BiInTaO₆ [P4₂nm], (100) facet, top layer O, then 2 O by r²SCAN → tensile surface stress averaged over directions 1.3 N/m
Cs₅FeO₄ [P2₁/c], (010) facet, top layer Cs, then Cs and Cs, from the bulk band edges by HSE06 (remark: The ionisation energy lies outside the usual range, so it may be wrong) → ionization energy 2.21 eV